Q: What does r²SCAN+rVV10 give for one NH3 molecule in amorphous Si46N32C26H28 (SiCN:H, [H] = 21 at.%) (at rest in the deepest energy well of a single cell, centered 0.46 Å from the closest atom of the undisturbed matrix, with a closest contact of 1.43 Å between H and N) (remark: the glass is a bond-switching model; bonds of the glass change; for the intact gas, which may also react with the glass; counted from a lower form of the glass)?
A: The Bader charge of the molecule is -0.13 e, the longest bond length in the molecule is 1.139 Å, the largest displacement of an atom of the glass is 2.61 Å and the strain energy of the glass is 1.41 eV.

Task: estimate the scalar-relativistic ωB97M-V result for an isolated pair of neutral La atoms (lowest electronic state found, relative to the separate atoms) (remark: not checked against measurements).
Answer: interaction energy (0.8 Å apart) 781.3 eV, interaction energy (0.9 Å apart) 496.6 eV, interaction energy (1 Å apart) 329.2 eV, interaction energy (1.1 Å apart) 226.2 eV, interaction energy (1.2 Å apart) 158.5 eV and interaction energy (1.3 Å apart) 111.8 eV

Q: What does one-shot HSE06 on r²SCAN+rVV10 orbitals and geometries give for a free-standing (001) film of 6 cation layers cut from brookite (Pbca) TiO2 (indexed on a 9.2 × 5.4 × 5.1 Å cell, at +2% biaxial strain, bare) (remark: this method missed its lab check; the k-mesh can miss a band edge)?
A: The ionisation energy (from the bulk band edge, mean of both faces) is 8.19 eV.

Q: What does rev-vdW-DF2 with spin-orbit coupling give for a 5-layer stack of WSe2 in AbA BcB CaC BcB AbA stacking (stacking written from the bottom layer up, anion sites capitalized) (remark: not checked against measurements)?
A: The valence band maximum relative to the vacuum above (at Γ) is -4.960 eV, the share of the valence band maximum on layer 1 from the bottom is 3 %, the share of the valence band maximum on layer 2 from the bottom is 24 %, the share of the valence band maximum on layer 3 from the bottom is 45 %, the share of the valence band maximum on layer 4 from the bottom is 24 % and the share of the valence band maximum on layer 5 from the bottom is 3 %.

Q: What does HSE06 ΔSCF on r²SCAN geometries give for an In atom (with a share of the trapped electrons; neighbours O at 2.13, 2.20, 2.29 and 2.33 Å; nearest metal Zn at 2.66 Å; 1.62 Å from the defect) at an O vacancy (charge 0; the missing O was bonded to 1 In, 2 Ga and 1 Zn; nearest metals In at 1.6 Å, Zn at 2.0 Å, Ga at 2.3 Å, Ga at 2.5 Å and Ga at 2.8 Å) in amorphous-phase InGaZnO4 (remark: not checked against measurements; a learned potential made the glass)?
A: The core-level In 3d binding-energy shift (relative to its element's mean in the defect-free film) is -0.71 eV.

Task: estimate the scalar-relativistic PBE0 result for a pair of neutral Rh and La atoms in vacuum (lowest-energy electronic solution found, vs. two non-interacting atoms) (remark: not checked against measurements).
Answer: interaction energy (0.35 Å apart) 9246.7 eV, interaction energy (0.4 Å apart) 6411.5 eV, interaction energy (0.45 Å apart) 4622.3 eV, interaction energy (0.5 Å apart) 3407.4 eV, interaction energy (0.6 Å apart) 1902.4 eV and interaction energy (0.7 Å apart) 1096.3 eV

Q: What does RPBE on rescaled rev-vdW-DF2 geometries give for I in place of one Si atom 5.4 Å below the Si-terminated C49-TiSi2(021) surface (axes a < c < b) (remark: the same calculation in rev-vdW-DF2 missed its lab check on pure metals; the real surface would probably be partly covered by its own adatoms)?
A: The substitution energy (I taken from gaseous HI minus ½ H2, Si returned to solid Si) is 3.98 eV.

Q: What does r²SCAN+rVV10 give for an S atom (in F2S; bonded to 2 F, and to O of the surface) of reacted SF4 (split into F2OS (with O from the slab, with no bond to the surface), HF (with H from the slab, with no bond to the surface) and F (on Al)) on a-Al2O3 functionalized with OH at 7.2 groups/nm² (θ = 0.90 nm⁻²) (remark: one small patch, and a learned potential made the glass; the surface is metastable, as it has a lower form; other products may be lower)?
A: The shortest bond length S-F is 1.60 Å, the longest bond length S-F is 1.62 Å, the bond length S-O (to the surface) is 1.44 Å and the height above the adsorbate-free surface's top heavy atom is 0.3 Å.

Q: What does r²SCAN+rVV10 give for the reaction AlCl2* → AlCl* + Cl* (decomposition of an adsorbed fragment; the group's Cl moves to a surface Si atom that is two bonds from its site, and its Al atom bonds to a surface Si atom that is three or more bonds from its site) at the two atoms of one dimer (Si-AlCl2 and Si-Cl) on otherwise clean silicon (001)-(2×1) surface (2.36 nm² supercell) (remark: the surface rearranged as it relaxed)?
A: The length of the new Cl-Si bond in the product is 2.12 Å and the length of the new Al-Si bond in the product is 2.63 Å.

Task: estimate the r²SCAN+rVV10 result for the reaction N(surface) + 3 HF(g) → 3 F(surface) + NH3(g) on F-substituted β-Si3N4(0001) (rearranged, initially clean, 2.7 N replaced per nm², 3 F per replaced N) (1.50 nm² supercell) (remark: not checked against measurements; a rebuilt layer, which a real surface needn't reach; its edge-sharing tetrahedra may be unusually reactive; this coverage is unstable against its neighbours, or a lower structure was missed).
Answer: mean reaction energy (from zero up to this coverage) -7.64 eV and mean reaction energy (from 2.0 per nm² up to this coverage) -2.74 eV

Task: estimate the r²SCAN-D4//ωB97X-D3(BJ) result for the gas-phase dissociative ionization e⁻ + C2F5I → CF2I⁺ + CF3 + 2 e⁻ (parent molecule: pentafluoroiodoethane).
Answer: thermochemical threshold energy at 0 K 11.67 eV

Q: What does RPBE//rev-vdW-DF2 give for SiF/Ir(111) (supercell area of 1.03 nm²) (remark: the surface itself rearranges; at best metastable in rev-vdW-DF2; a forced packing, past saturation)?
A: The mean formation energy per adsorbate (15.5 per nm², against HF(g), SiH4(g) and H2(g)) is -1.05 eV.

Q: What does ωB97X-V give for gaseous Mo(HCOO)Cl4?
A: The dipole moment is 1.85 D.

Q: What does GGA-PBEsol give for rutile TiO2 with 2 Ga for Ti and 1 O vacancy in 8 formula units (lowest arrangement found, (110) film clamped to the lattice of MoO2, space group P1, the ideal rutile cell's axes a ≤ b, single domain at 0 K and fixed strain) (remark: the same calculation in r2SCAN+rVV10 missed its lab check; for one orientation of the dopants; the cell is polar, so this may be a frozen ferroelectric's response; r2SCAN+rVV10 missed a lab check of how strain shifts anatase's soft mode; undoped rutile TiO2 comes out much too soft)?
A: The polarization induced by 1 MV/cm (normal to the film, in the softer sense) is 3.18 μC/cm² and the energy density stored at 1 MV/cm (normal to the film, in the softer sense) is 1.60 J/cm³.

Q: What does r²SCAN+rVV10//rev-vdW-DF2 give for RuH(PF3)3/Ru(0001) (remark: the same calculation in rev-vdW-DF2 missed its lab check; some starts fell apart, so it may be short-lived)?
A: The formation energy (against Ru(s), HF(g), PH3(g) and H2(g)) is -9.20 eV.

Q: What does rev-vdW-DF2 give for Mo(cyclo[C(CHCH3)CHCHCHCHCH])(PhEt) adsorbed on Mo(110) (PhEt: ethylbenzene)?
A: The Mo-H bond length within the adsorbate is 2.07 Å.

Task: estimate the HSE06-D3(BJ) result for the band of the symmetric N-H stretch of weakly hydrogen-bonded NH2 bonded to Si (the higher in wavenumber of 2 such; 3 modes per cell) at the reacting site before the step N-H* + HfCl4 → N-HfCl3* + HCl on (101)-oriented alpha-cristobalite SiO2 with 4.9 surface NH2 sites per nm² (1.6 nm² surface cell) (remark: not checked against measurements; one of several forms of this termination).
Answer: infrared intensity (per cell, field normal to the surface) 2.7 km/mol

Q: What does r²SCAN+rVV10//rev-vdW-DF2 give for the CH3C(O)CH2O + O → CH2C(O)CH2O + OH reaction with all species adsorbed on Cu(111) (remark: not checked against measurements)?
A: The reaction energy (each species adsorbed separately) is -0.28 eV.

Q: What does scalar-relativistic ωB97M-V give for an isolated pair of neutral Ga and Lu atoms (lowest electronic state found, spin-unrestricted) (remark: unlike r2SCAN's)?
A: The net number of unpaired spins (0.9 Å apart) is 0.00 and the net number of unpaired spins (1.5 Å apart) is 0.00.

Q: What does optB88-vdW on rev-vdW-DF2 geometries give for an ordered monolayer of the thiol C12H23F3S (R-SH → RS* + H*, R = 12,12,12-trifluorododecyl, H* on a surface anion) on clean monoclinic HfO2(001) (remark: this kind of calculation missed its lab check; at one density or more, includes a rearrangement of the surface)?
A: The packing density with the lowest energy per molecule (out of 2.53 and 3.79) is 2.53 molecules/nm².

Q: What does PBEsol ΔSCF on r²SCAN+rVV10 geometries give for a C atom (in C6H18HfN3; bonded to 3 H and N; one of 6 alike) of the adsorbed product of the step O-H* + Hf(NMe2)4 → O-Hf(NMe2)3* + HNMe2 on hydroxylated m-ZrO2(-111) at a bridging OH coverage of 4.5 nm⁻² (θ = 0.75 nm⁻²) (remark: not checked against measurements; the product may have lower forms)?
A: The core-level C 1s binding-energy shift (relative to C bonded to 3 H and N in gaseous Hf(NMe2)4) is -0.93 eV.

Q: What does r²SCAN + T-matrix and Boltzmann transport give for substitutional Zn on the Sn site (ZnSn) in rutile SnO2 (defects of charge -2 at 1×10²⁰ cm⁻³, 300 K, single-mode relaxation time approximation, no scattering by free electrons or holes) (remark: this method missed its lab check on dopants that give free carriers; the defect's scattering is probably a little low; the change in the bonds probably reaches beyond the atoms calculated)?
A: The phonon frequency (below which 50% of the heat is carried) is 2.8 THz and the phonon mean free path (below which 50% of the heat is carried) is 81 nm.

Task: estimate the RPBE on rescaled rev-vdW-DF2 geometries result for a single Ti-for-Al substitution 4.2 Å under the mixed Al–Ru termination of RuAl(110) (remark: the same calculation in rev-vdW-DF2 missed its lab check on pure metals).
Answer: substitution energy (Ti taken from solid Ti, Al returned to solid Al) -0.57 eV

Task: estimate the one-shot HSE06 on r²SCAN+rVV10 orbitals and geometries result for a substrate-free Hf0.5Zr0.5O2 film with a thickness of 10 cation layers, cut parallel to the (110) plane of the polar Pca21 crystal (polar axis along c, alternating Hf and Zr planes, clean surfaces) (remark: not checked against measurements).
Answer: surface energy (mean of both faces) 1.6 J/m², energy relative to the bulk monoclinic (P21/c) phase 433.3 meV per cation and energy of the crystal that it was cut from relative to the bulk monoclinic (P21/c) phase 66.7 meV per cation